First-principles data

PET-OMat-S (machine-learned potential) run on Ni5Ag4 (space group I4/mmm) finished: shear modulus (Hill average) = 45.43 GPa, Young's modulus (Hill average) = 122.0 GPa, elastic constant C11 = 210.4 GPa, elastic constant C12 = 70.60 GPa, elastic constant C13 = 108.6 GPa, elastic constant C33 = 171.7 GPa
PBEsol run on Pt2CoNiAl4 (space group P4mm) finished: density of states within about 0.2 eV of the Fermi level = 0.515 states/eV per atom
LDA run on Cu4ZnCdSn2S8 (space group C2), -1% biaxial strain in the (001) plane finished: calculated smallest direct gap = 0.310 eV
MS1 run on Co2Pt4AuNi (space group P4mm) finished: net magnetic moment = 0.8 μB per atom
TM run on Mn2FeNi2CoAl2 (space group P-4m2) finished: density of states within about 0.2 eV of the Fermi level = 0.409 states/eV per atom, spin polarisation near the Fermi level = 97.67 %, largest spin moment on one atom = 2.970 μB
r²SCAN run on BaZn2Bi2 (space group I4/mmm), +0.5% uniaxial strain along [110] finished: lattice constant a = 5.074 Å, lattice constant c = 11.02 Å, density = 8.030 g/cm³, mean distance to the nearest neighbour = 2.910 Å, shortest distance from Bi to its first shell of neighbours = 2.966 Å, longest distance from Bi to its first shell of neighbours = 2.966 Å
PET-OMAD-S (machine-learned potential) run on Mg3S2Te (space group Immm) finished: volume = 20 Å³ per atom
LDA run on BaV5O8 (space group P4/m), on the lattice of BaNb5O8 finished: density of states within about 0.4 eV of the Fermi level = 0.377 states/eV per atom
HSE06 run on zinc-blende gallium(III) nitride, -0.8% uniaxial strain along [110] finished: calculated smallest direct gap = 3.048 eV, hole mass (harmonic mean over directions) = 0.410 m_e, energy relative to the unstrained cell = 0.720 meV/atom, uniaxial stress, positive in tension = -2.452 GPa [experiment: unstrained GaN (P63mc): hole mass 0.6 m_e (300 K); unstrained GaN (cubic, F-43m): band gap 3.3 eV]
HSE03 run on HfZr2S3Se3 (space group Cm) finished: calculated smallest direct gap = 1.435 eV
r2SCAN+D3(BJ) run on tin ditelluride (SnTe2) (space group P6_3mc), -1.5% uniaxial strain along [0001] finished: mean transverse strain = 0.332 %
TASK run on PbTaNO2 (space group P4mm), on the lattice of CaTaNO2 finished: calculated smallest direct gap = 3.108 eV
PBEsol run on TlNiAlF6 (space group P312), +3.6% biaxial strain in the (0001) plane finished: largest spin moment on one atom = 1.656 μB, energy relative to the unstrained cell = 12.74 meV/atom, mean in-plane stress, positive in tension = 3.747 GPa
rigid-ion Morse (force field) run on Ba2TiSnO6 (space group Fm-3m), -2.25% biaxial strain in the (001) plane finished: energy relative to the unstrained cell = 11.09 meV/atom, mean in-plane stress, positive in tension = -6.146 GPa
MN12-SX run on dizirconium carbide (Zr2C) (space group P-3m1) finished: density of states within about 0.2 eV of the Fermi level = 0.419 states/eV per atom, mean Fermi velocity = 4.369 10⁵ m/s
EAM (force field) run on Ni4Cu5 (space group I4/mmm) finished: shear modulus (Hill average) = 70.91 GPa, Young's modulus (Hill average) = 180.5 GPa, elastic constant C11 = 246.3 GPa, elastic constant C12 = 44.11 GPa, elastic constant C13 = 105.4 GPa, elastic constant C33 = 187.4 GPa